DFT results

Pca2₁ Hf$_{0.5}$Zr$_{0.5}$O$_2$ with Y on 6.25% and P on 6.25% of the cation sites, 0 GPa, Hf$_{14}$Zr$_{14}$Y$_2$P$_2$O$_{64}$ quasirandom supercell, single configuration, single domain, 1-axis on the long axis, 3-axis on the polarization vector as defined from cubic fluorite by PBEsol (remark: not checked against measurements) => piezo coefficient d31 -2.3 pm/V, piezo coefficient d32 -4.0 pm/V, piezo coefficient d15 0.6 pm/V, piezo coefficient d24 11.0 pm/V
wurtzite GaN alloyed with Li and Ta at 16.7% and 16.7% of the cation sites, respectively, fully relaxed, single Ga$_{32}$Li$_8$Ta$_8$N$_{48}$ SQS, single domain by HSE06 (remark: the same calculation in r2SCAN+rVV10 missed its lab check) => piezo coefficient d31 -2.5 pm/V, piezo coefficient d15 -2.4 pm/V